First-principles data

| formula | space group | case | method | remark | result |
|---|---|---|---|---|---|
| anatase (titanium(IV) oxide) | - | interstitial Cl atom | r²SCAN | this charge state isn't settled | net atomic charge of Cl from Bader analysis, defect charge state +5 1.75 e |
| Cl on C's site in a stack of monoclinic HfO2(001) between Ti3AlC(001) electrodes | - | 0.8 Å inside the electrode from interface 1, at a site bonded to 6 Ti, 7.5×10¹³ per cm² | PBEsol | one site in one model; the defect moves or rebonds away from this site; unstable Bader basins | chlorine Bader charge -1.19 e |
| ferroelectric lithium metaniobate | R3c, rhombohedral | Cl substitutional on O | r²SCAN | - | net atomic charge of Cl from Bader analysis, defect charge state +1 -0.69 e |
| cubic magnesium monoxide | Fm-3m, cubic | interstitial Cl atom | r²SCAN | the guest may have taken a host atom's site | net atomic charge of Cl from Bader analysis, defect charge state +1 -0.94 e |